DFT results

Formula & System & Theory & Remark & Result \\
\hline
interstitial O in amorphous In-Zn oxide (In:Zn = 1:2) & at a site where it rests at charge 0 as a peroxide ion, with O bonded to Zn at 1.97 Å, Zn at 2.08 Å, and O bonded to In at 2.13 Å, In at 2.23 Å, Zn at 2.42 Å & HSE06 (relaxed in HSE06) & a learned potential made the glass; not checked against measurements, and a related check on crystals missed; one site in one model; includes a lasting rearrangement of the glass & effective U of the defect -0.78 eV \\
O vacancy near the interface of an amorphous SiO2 layer on a MoS2 monolayer & d = 7.5 Å from interface 1 into a-SiO2, local coordination 2 × Si & HISS & one site in one model; includes a wider rearrangement of the stack; not converged with the cell's size; the same calculation in HSE06 missed its lab check & effective correlation energy U_eff at charge state +1 -2.56 eV \\
vacant Si site near the boundary between Si2N2O and a Si(001) substrate & 5.0 Å into the Si from interface 2, at a site bonded to 4 Si & TASK & one site in one model; a nearby site is lower; a lower state of another sort isn't counted; its rebonding leaves an atom further out short of a bond; not converged with the cell's size; the same calculation in HSE06 missed its lab check & effective correlation energy U_eff at charge state +1 -0.14 eV; effective correlation energy U_eff at charge state 0 1.25 eV \\
N_O defect near the polar-face SiO2/4H-SiC interface & 0.9 Å from interface 1 on the amorphous SiO2 side, Si-face (0001) 4H-SiC/SiO2 interface, bonded to 2 Si atoms & HSE06 & one site in one model; its rebonding leaves an atom further out short of a bond; this method missed its lab check & effective correlation energy U_eff at charge state 0 1.14 eV \\
near-interface H interstitial in SiO2/Si(001) & 0.5 Å into the Si from interface 1, bonded to 1 O at charge +1, bonded to 1 Si at charge -1 & r²SCAN & one site in one model; its depth differs with its charge; the same calculation in HSE06 missed its lab check & effective correlation energy U_eff at charge state 0 0.31 eV \\
H_i near the a-ZrO2/a-Al2O3 interface & within amorphous Al2O3, 0.3 Å off interface 2, attached to 1 O in charge state q = +1, to 2 Zr in charge state q = -1 & r²SCAN & one site in one model; the H stays a proton, with its electrons on the stack's own atoms; the same calculation in HSE06 missed its lab check & effective correlation energy U_eff at charge state 0 -2.97 eV \\
interstitial H near the interface of SiO2 on relaxed Si0.75Ge0.25(001) & 5.8 Å into the amorphous SiO2 from interface 2, bonded to 1 O at charge +1, bonded to 1 Si at charge -1 & HISS & one site in one model; its depth differs with its charge; the same calculation in HSE06 missed its lab check & effective correlation energy U_eff at charge state 0 -1.17 eV \\
H interstitial near the interface between HfO2/SiO2 and Si0.75Ge0.25(001) strained to Si & 0.6 Å into the Si0.75Ge0.25 from interface 1, the upper (001) face of Si0.75Ge0.25 against SiO2, bonded to 2 Si at charge +1, bonded to 1 Si at charge -1 & r²SCAN & one site in one model; its rebonding leaves an atom further out short of a bond; the same calculation in HSE06 missed its lab check & effective correlation energy U_eff at charge state 0 -0.38 eV \\
V_Ga near the HfO2/GaN(0001) interface & 4.2 Å deep in GaN from interface 2, the N-polar (000-1) face of GaN in contact with HfO2, 4-fold N coordinated & HISS & one site in one model; the defect moves or rebonds away from this site; includes a wider rearrangement of the stack; the same calculation in HSE06 missed its lab check & effective correlation energy U_eff at charge state +2 0.17 eV \\
interstitial O near the interface of orthorhombic Hf0.5Zr0.5O2(100) on amorphous SiO2 & 0.8 Å into the amorphous SiO2 from interface 2, bonded to 1 O + 1 Si at charge +2, bonded to 1 Hf + 2 Si at charge -2 & r²SCAN & one site in one model; includes a wider rearrangement of the stack; its rebonding leaves an atom further out short of a bond; the same calculation in HSE06 missed its lab check & effective correlation energy U_eff at charge state +1 0.18 eV \\
interstitial O near the interface of amorphous Al2O3 on bixbyite In2O3(001) & 5.0 Å into the amorphous Al2O3 from interface 1, bonded to 2 Al + 1 O at charge 0, bonded to 3 Al at charge -2 & HISS & one site in one model; its depth differs with its charge; the same calculation in HSE06 missed its lab check & effective correlation energy U_eff at charge state -1 -1.00 eV \\
an Al vacancy near the interface of pseudomorphic Al0.5Ga0.5N on GaN(0001) & 4.1 Å into the Al0.5Ga0.5N from interface 1, the Ga face, (0001), of GaN against Al0.5Ga0.5N, at a site bonded to 4 N & HSE06 & one site in one model; the defect moves or rebonds away from this site; not converged with the cell's size; this method missed its lab check & effective correlation energy U_eff at charge state +3 1.03 eV \\
O_i near the a-HfO2/a-In2O3 interface & in In2O3 (amorphous), d = 1.0 Å from interface 1, bonded neighbours 1 Hf + 2 In and 2 Hf + 2 In in charge states +2 and -2, respectively & HISS & one site in one model; the defect moves or rebonds away from this site; not converged with the cell's size; the same calculation in HSE06 missed its lab check & effective correlation energy U_eff at charge state +1 -1.14 eV \\
V_As defect in the interface region of Al2O3 on In0.5Ga0.5As(110) & 0.6 Å into the In0.5Ga0.5As from interface 1, the upper (110) face of In0.5Ga0.5As against Al2O3, at a site bonded to 1 Al + 2 Ga + 1 In & r²SCAN & one site in one model; includes a wider rearrangement of the stack; not converged with the cell's size; the same calculation in HSE06 missed its lab check & effective correlation energy U_eff at charge state 0 -0.21 eV \\
H_i at the Si3N4/GaN interface for both polarities of GaN & interface 1: amorphous Si3N4 on the (0001) Ga-terminated face of GaN, site 2.7 Å into the Si3N4, bonded to 1 N at q = +2, to 1 Si at q = -1 & r²SCAN & one site in one model; the defect moves or rebonds away from this site; the H stays a proton, with its electrons on the stack's own atoms; its depth differs with its charge; the same calculation in HSE06 missed its lab check & effective correlation energy U_eff at charge state 0 -0.69 eV \\
O vacancy near the interface of an amorphous HfO2 layer on a WSe2 monolayer & d = 4.6 Å from interface 1 into a-HfO2, local coordination 4 × Hf & HSE06+D3(BJ) & one site in one model; a lower structure may be missing; this method missed its lab check & effective correlation energy U_eff at charge state +1 -0.36 eV \\
interstitial H near the interface of GeO2 on Ge(001) & 0.3 Å into the amorphous GeO2 from interface 2, bonded to 1 O at charge +1, bonded to 1 Ge at charge -1 & r²SCAN & one site in one model; its rebonding leaves an atom further out short of a bond; the same calculation in HSE06 missed its lab check & effective correlation energy U_eff at charge state 0 -1.07 eV \\
a Ge vacancy near the interface of HfO2 on Ge(001) & 3.2 Å into the Ge from interface 1, the upper (001) face of Ge against HfO2, at a site bonded to 4 Ge & r²SCAN & one site in one model; includes a wider rearrangement of the stack; not converged with the cell's size; an unsure charge correction; the same calculation in HSE06 missed its lab check & effective correlation energy U_eff at charge state 0 -0.53 eV \\
V_O defect in the interface region of HfO2 on GaAs(110) & 4.2 Å into the amorphous HfO2 from interface 1, the upper (110) face of GaAs against HfO2, at a site bonded to 4 hafnium atoms & TASK & one site in one model; includes a wider rearrangement of the stack; the same calculation in HSE06 missed its lab check & effective correlation energy U_eff at charge state -1 0.69 eV \\
O_i near the a-La2O3/a-SiO2 interface & in La2O3 (amorphous), d = 4.4 Å from interface 1, bonded neighbours 2 La + 1 Si and 2 La + 1 Si in charge states +2 and -2, respectively & HISS & one site in one model; includes a wider rearrangement of the stack; the defect moves or rebonds away from this site; its depth differs with its charge; the same calculation in HSE06 missed its lab check & effective correlation energy U_eff at charge state -1 -1.48 eV \\
vacant Si site near the boundary between Si3N4 and a Si(001) substrate & 3.8 Å into the Si from interface 1, at a site bonded to 4 Si & TASK & one site in one model; the defect moves or rebonds away from this site; includes a wider rearrangement of the stack; the carrier is trapped on other atoms nearby; not converged with the cell's size; the same calculation in HSE06 missed its lab check & effective correlation energy U_eff at charge state +1 0.21 eV \\
one N atom replacing one O atom in amorphous In-Zn oxide (In:Zn atomic ratio 2:1) & at the oxygen site bound to zinc at 1.94 and 2.03 Å and to indium at 2.19 and 2.20 Å prior to defect formation & DD-PBE0 & a learned potential made the glass; not checked against measurements, and a related check on crystals missed; a single hole may be bound too weakly; one site in one model & effective U of the defect -0.17 eV \\
O interstitial in amorphous In-Zn-O (In:Zn = 5:1) & at a site where it rests at charge 0 as a peroxide ion, with O bonded to Zn at 1.98 Å, Zn at 2.05 Å, In at 2.22 Å, and O bonded to Zn at 2.01 Å, In at 2.42 Å, In at 2.44 Å & HSE06 & a learned potential made the glass; not checked against measurements, and a related check on crystals missed; a single hole may be bound too weakly; one site in one model; includes a lasting rearrangement of the glass; a lower form of another sort isn't counted & effective U of the defect -1.19 eV \\
O_i near the a-SiO2/a-InGaZnO4 interface & 1.2 Å into the amorphous InGaZnO4 from interface 1, bonded to 1 In + 1 O at charge +2, bonded to 2 Ga + 1 In at charge -2 & r²SCAN & one site in one model; includes a wider rearrangement of the stack; the defect moves or rebonds away from this site; not converged with the cell's size; the same calculation in HSE06 missed its lab check & effective correlation energy U_eff at charge state +1 0.06 eV \\
near-interface V_Ga for Si3N4 on polar-face Al0.25Ga0.75N & interface 1 (Si3N4 against metal-polar (0001) Al0.25Ga0.75N), 5.8 Å into Al0.25Ga0.75N, bonded to 4 N & r²SCAN & one site in one model; the same calculation in HSE06 missed its lab check & effective correlation energy U_eff at charge state -1 0.49 eV; effective correlation energy U_eff at charge state -2 0.39 eV \\
Ni on Si's site near the interface of pseudomorphic Si0.75Ge0.25 on Si(001) & 1.9 Å into the Si from interface 1, at a site bonded to 4 Si & HISS & one site in one model & effective correlation energy U_eff at charge state +1 0.25 eV; effective correlation energy U_eff at charge state 0 0.57 eV; effective correlation energy U_eff at charge state -1 0.41 eV \\
interstitial O at the interface between SiO2 and Si0.5Ge0.5(001) strained to the Si lattice & 0.3 Å deep in the amorphous SiO2 measured from interface #1, number of Si bonds 2 for charge 0 e and 2 for charge -2 e & HSE06 & one site in one model; its rebonding leaves an atom further out short of a bond; this method missed its lab check & effective correlation energy U_eff at charge state -1 -2.73 eV \\
interstitial H near the interface of amorphous SiO2 on β-Ga2O3(010) & 3.4 Å into the amorphous SiO2 from interface 1, bonded to 1 O at charge +1, bonded to 1 Si at charge -1 & TASK & one site in one model; its depth differs with its charge; the same calculation in HSE06 missed its lab check & effective correlation energy U_eff at charge state 0 -2.64 eV \\
substitutional Mo on the Al site near the interface of amorphous Al2O3 on monolayer MoS2 & d = 2.3 Å from interface 1 into a-Al2O3, local coordination 4 × O & r2SCAN+rVV10 & one site in one model; includes a wider rearrangement of the stack; not converged with the cell's size; a broken-symmetry spin state; its depth differs with its charge; the same calculation in HSE06 missed its lab check & effective correlation energy U_eff at charge state 0 0.20 eV \\
P vacancy near the pseudomorphic In0.5Ga0.5P/GaAs(001) interface & distance into In0.5Ga0.5P from interface 1: 3.5 Å, first coordination shell of 2 Ga and 2 In & r²SCAN & one site in one model; includes a wider rearrangement of the stack; not converged with the cell's size; the same calculation in HSE06 missed its lab check & effective correlation energy U_eff at charge state -2 0.01 eV \\
Ga_Si near the SiO2/GaN heterointerface on the polar faces & interface 2 between GaN (N face, (000-1)) and amorphous SiO2, 2.0 Å into the SiO2, mixed site with 1 N and 3 O neighbours & HSE06 & one site in one model; involves a charge at which the stack's own anions bond to each other; this method missed its lab check & effective correlation energy U_eff at charge state 0 0.70 eV \\
oxygen at an interstitial site near the junction of monoclinic-phase HfO2(001) and amorphous SiO2 & within amorphous SiO2, 5.5 Å off interface 1, attached to 1 O in charge state q = +2, to 2 Si in charge state q = -2 & HISS & one site in one model; includes a wider rearrangement of the stack; the defect moves or rebonds away from this site; not converged with the cell's size; its depth differs with its charge; the same calculation in HSE06 missed its lab check & effective correlation energy U_eff at charge state -1 -2.82 eV \\